formula & space group & method & remark & formation enthalpy [eV atom⁻¹] \\
\hline
La₂PtAl & Amm2, no. 38 & HSE06 & - & -0.8 \\
CsPdO₆Br & P312, no. 149 & HSE06 & - & -0.2 \\
LaYSn₂ & Amm2, no. 38 & r2SCAN & - & -0.9 \\
WB₂ & R-3m, no. 166 & HSE06 & - & -0.3 \\
SrZnOS & P63mc & r2SCAN & - & -2.1 \\
Ti₂TaCu₃ & Pmmm, no. 47 & MACE-MPA-0 (machine-learned potential) & - & 0.0 \\
TiNbTaN3 & Cm & BLYP & doubtful: it includes the strain energy of another functional's geometry & -1.1 \\
Sc2CuGa3 & P3m1 & MACE-MPA-0 (machine-learned potential) & - & -0.6 \\